| Formula | Space group | Method | Result |
|---|---|---|---|
| intermetallic LaNi₂Cu₉ | I4₁/amd | r2SCAN | interband imaginary permittivity ε″ at 3 eV 12; interband imaginary permittivity ε″ at 5 eV 5.7 |
| CrThSe3 | Pnma | r2SCAN | elastic stiffness constant C11 106 GPa; elastic stiffness constant C12 64.7 GPa; elastic stiffness constant C13 48.5 GPa; elastic stiffness constant C22 125 GPa; elastic stiffness constant C23 46.8 GPa; elastic stiffness constant C33 86.3 GPa |
| AuIn5Se8 | P-42m | r2SCAN+rVV10 shifted to the HSE06 gap | n(0) 2.82; ε_inf 7.94; real part of the complex refractive index at 589 nm 3.00; birefringence in the long-wavelength limit 0.048; Δn at 589 nm 0.140; direct absorption edge (α = 1 μm⁻¹) 1.02 eV |
| potassium silver vanadium bromide KAg₂VBr₆ | P1 | HSE06 | maximum absolute site-projected moment within V spheres 1.85 Bohr magnetons |